According to r²SCAN, TiAl in Pmma has an average DOS within approximately ±0.2 eV of the Fermi level of 0.993 states/eV per atom.

At the BEEF-vdW level, CoSiY in P4/nmm shows an average DOS within approximately ±0.2 eV of the Fermi level of 0.753 states/eV per atom.

According to r2SCAN+D3(BJ), CaLaSi2 in Cmcm has an average DOS within approximately ±0.2 eV of the Fermi level of 0.487 states/eV per atom.

At the mBEEF level, MgVN2 in R-3m shows an average DOS within approximately ±0.2 eV of the Fermi level of 0.188 states/eV per atom, a mean Fermi speed of 1.951 10⁵ m/s, a DOS spin polarization near E_F of 83.81 % and a maximum site-projected spin moment of 1.101 Bohr magnetons.

At the PBEsol level, the (110) surface of AlZn3Zr4 in P4/mmm (10.8 Å film) shows an average DOS within approximately ±0.2 eV of the Fermi level of 1.038 states/eV per atom.

According to PBEsol, the (100) surface of RuSiY in P4/nmm (18.7 Å film) has an average DOS within approximately ±0.2 eV of the Fermi level of 0.759 states/eV per atom.

At the HSE06 level, the (100) surface of AlLa2Ru2 in Immm (6.0 Å film) (remark: doubtful) shows an average DOS within approximately ±0.2 eV of the Fermi level of 0.380 states/eV per atom.

At the BEEF-vdW level, the (110) surface of Au5Cu4Ge in P4/mmm (8.8 Å film) (remark: doubtful) shows an average DOS within approximately ±0.2 eV of the Fermi level of 0.335 states/eV per atom.

According to r²SCAN, C2MoV in P-3m1 has an average DOS within approximately ±0.2 eV of the Fermi level of 0.773 states/eV per atom and a mean Fermi speed of 2.993 10⁵ m/s.

According to PBEsol+D3(BJ), the (100) surface of Ag2GaGeSr in I4mm (4.5 Å film) has an average DOS within approximately ±0.2 eV of the Fermi level of 0.489 states/eV per atom.

According to r2SCAN+SOC, the (11-20) surface of AuIn2Ni in P-3m1 (4.2 Å film) has an average DOS within approximately ±0.2 eV of the Fermi level of 0.606 states/eV per atom.

According to r²SCAN, the (10-11) surface of Mo5Ta2 in R-3m (11.4 Å film) has an average DOS within approximately ±0.2 eV of the Fermi level of 0.723 states/eV per atom.

At the PBEsol level, the (100) surface of CaPRu in P4/nmm (12.1 Å film) shows an average DOS within approximately ±0.2 eV of the Fermi level of 0.762 states/eV per atom.

According to HSE12, the (101) surface of Ge2MoTi2 in P4/mbm (12.3 Å film) has an average DOS within approximately ±0.2 eV of the Fermi level of 0.339 states/eV per atom.

According to r2SCAN+SOC, tetragonal Ge2Mo has an average DOS within approximately ±0.2 eV of the Fermi level of 0.156 states/eV per atom and a mean Fermi speed of 4.182 10⁵ m/s.

At the PBEsol level, the (101) surface of CeCoSb2 in P4/nmm (11.8 Å film) shows an average DOS within approximately ±0.2 eV of the Fermi level of 1.331 states/eV per atom, a DOS spin polarization near E_F of 16.72 % and a maximum site-projected spin moment of 1.040 Bohr magnetons.